With HISS+SOC, we obtain for the (100) surface of tetragonal LaPtAuSi2 (P4/nmm, #129) (6.5-Å-thick slab) (remark: doubtful: it includes the strain energy of another functional's geometry) a surface energy of 1.51 J/m2.

With rev-vdW-DF2, we obtain for N_S (site 3 of 4) in monoclinic Ca2GeS4 (P21, #4) (substituted fraction x = 1/16) a net spin moment of the cell of 1 μB and a largest spin moment on one atom of 0.480 μB.

With GAM, we obtain for the (110) surface of CsK4H5 (C2/m) (11.5 Å film) (remark: doubtful: it includes the strain energy of another functional's geometry) a surface energy of 0.29 J/m2.

Calculations on triclinic Y6Ga2Se9S3 (P1, #1) with MACE-MPA-0 (machine-learned potential) yield a shear modulus (Hill average) of 23.66 GPa, a Young's modulus (Hill average) of 61.43 GPa, a highest zone-centre vibration of the computed cell of 278.7 cm⁻¹, an energy of mixing from Y3GaS6 and Y3GaSe6 in the Cmc21 structure of -0.731 meV/atom, a Poisson's ratio (Hill average) of 0.298 and a longitudinal speed of sound in a polycrystal of 4.143 km/s.

With EAM (force field), we obtain for the (010) surface of orthorhombic Ti6WAl5 (Cmmm, #65) (6.2-Å-thick slab) a surface energy of 1.01 J/m2.

With r2SCAN, we obtain for the (100) surface of tetragonal Cu8P (I4/mmm, #139) (15.1-Å-thick slab) a mean distance to the nearest neighbour of 2.452 Å, a distance between the film's outermost nuclei of 13.75 Å and a shortest distance between two atoms of 2.291 Å.

With r²SCAN+D3(BJ), we obtain for monoclinic Zr3V2C5 (C2/m, #12) a density of states within about 0.4 eV of the Fermi level of 0.384 states/eV per atom.

Calculations on tetragonal Mn3Co5Ni2 (P4/mmm, #123) with HSE06 (remark: not the ground state) yield a density of states within about 0.4 eV of the Fermi level of 0.321 states/eV per atom, a spin polarisation near the Fermi level of -38.12 % and a largest spin moment on one atom of 3.829 μB.

Calculations on the (11-20) surface of rhombohedral Be6NiZn (R-3m, #166) (7.3-Å-thick slab) with PBEsol yield a density of states within about 0.2 eV of the Fermi level of 0.275 states/eV per atom.

Calculations on the (110) surface of IrIn3 (Pnma) (13.9 Å film) with vdW-DF-C09 yield a work function of 4.18 eV.

With HSE06, we obtain for the (010) surface of monoclinic LiCrGe2O6 (C2/c, #15) (8.5-Å-thick slab) a largest spin moment on one atom of 2.584 μB.

Calculations on a neutral Sb vacancy in CsKAgSb (P21/m) (32-atom cell, from the pure elements) with BEEF-vdW (remark: doubtful: it includes the strain energy of another functional's geometry) yield a formation energy of 2.67 eV.

With SOGGA, we obtain for Fe4Pt4Ni5 (I4/m) a calculated band gap of 0.00 eV.

With r2SCAN, we obtain for monoclinic K2TaNbO6 (Cm, #8) a lattice constant a of 5.673 Å, a lattice constant b of 5.664 Å and a lattice constant c of 8.000 Å.

Calculations on the (100) surface of monoclinic Ru2Si (C2/m, #12) (14.6-Å-thick slab) with PBEsol yield a density of states within about 0.2 eV of the Fermi level of 0.785 states/eV per atom.

With rVV10, we obtain for a sheet of ZrF4 (Ccce) (1 layer) a mean electron effective mass of 2.65 m_e.

Calculations on tetragonal Pb4SnSSe4 (I4/m, #87) with r2SCAN yield a lattice constant a of 9.656 Å, a lattice constant c of 6.118 Å, a density of 7.542 g/cm³, a mean distance to the nearest neighbour of 2.994 Å and a shortest distance between two atoms of 2.984 Å.

With RS-DDH, we obtain for monoclinic In3Al2P4Sb (Cm, #8) a calculated widest gap near the Fermi level of 0.989 eV and a calculated gap between filled and empty levels of 0.989 eV.

With rVV10, we obtain for SnPt3S8 (P-3m1) an elastic constant C33 of 32.61 GPa, an elastic constant C44 of 19.62 GPa, a highest zone-centre vibration of the computed cell of 317.4 cm⁻¹, an energy of mixing from SnS2 and PtS2 in the P-3m1 structure of -13.38 meV/atom and a Poisson's ratio (Hill average) of 0.238.

Calculations on tetragonal VFe2Pt9 (P4/mmm, #123) with PBEsol yield a net magnetic moment of 0.82 μB/atom.

With vdW-DF3-opt2, we obtain for cubic PtCu3 (Pm-3m, #221) a density of states within about 0.2 eV of the Fermi level of 0.462 states/eV per atom.

With TM, we obtain for the (010) surface of orthorhombic Bi2S2Se (Immm, #71) (5.5-Å-thick slab) an ionization energy of 5.35 eV.

With B3LYP, we obtain for P substituting for Se in Sn2PtSe6 (P-31m) (1 in 18) (remark: doubtful) a calculated widest gap near the Fermi level of 0.982 eV.

With SevenNet-0 (machine-learned potential), we obtain for monoclinic Pd3AuZn (C2/c, #15) a bulk modulus of 157 GPa.